Calculated properties

compound	space group	system	method	result	measured
LaZn₃Si₂	P6/mmm	relaxed from P6/mmm	SCAN	computed E_gap 0.00 eV	-
HfSi	Fm-3m	-	MACE-MPA-0 (machine-learned potential)	formation energy per atom -0.57 eV per atom	HfSi (Pnma): formation enthalpy = -142 kJ/mol (298 K)
B2 VRu	-	-	r2SCAN meta-GGA	elastic tensor component C44 101.1 GPa; Poisson's ratio (Hill) 0.358; longitudinal sound velocity v_l (polycrystalline) 6.329 km s⁻¹; aggregate shear-wave velocity V_S 2.973 km s⁻¹; Debye characteristic temperature from elastic data 418.9 K	-
Sr₂ZrTiO₆	Fm-3m	-	DFT (PBE)	volume 13.3 A^3/atom	-
fluorite-type CoSi₂	Fm-3m	-	DFT (PBE)	DOS near E_F (about ±0.2 eV) 0.353 states/eV per atom; mean Fermi velocity ⟨v_F⟩ 7.349 10⁵ m/s	-
Sc₃Al₂BN₆	Cm	-	optB88-vdW	direction-averaged hole mass m_h (harmonic mean) 1.291 m_0	-
AlB₅N₆	Cm	+2.4% biaxial strain parallel to (001)	DFT-LDA	energy difference ΔE with respect to the unstrained lattice 18.98 meV atom⁻¹; average of the two in-plane principal stresses (tension taken as positive) 19.09 GPa	-
LiLaSnP2	Pmmm	-	SevenNet-0 (machine-learned potential)	formation energy per atom -0.74 eV per atom	-